amorphous InGaZnO4 of low density (5.24 g/cm³), Zn atom (with a share of the trapped electrons; neighbours O at 1.95, 2.01 and 2.05 Å; nearest metal In at 2.64 Å; 5.38 Å from the defect) at interstitial H (charge -1; as a hydroxyl; nearest metals Ga at 2.5 Å, In at 2.8 Å, Zn at 3.1 Å, Ga at 3.2 Å and Zn at 5.4 Å) by HSE06 ΔSCF on r²SCAN geometries (remark: not checked against measurements; a learned potential made the glass; it may ionize in a larger cell; metals trap two of the electrons, and in HSE06 such forms are almost never as stable as charge +1; includes a lasting rearrangement of the glass; without the cell's charged background, about 0.2 eV higher per unit of positive charge) => core-level Zn 2p binding-energy shift (relative to its element's mean in the defect-free film) -0.25 eV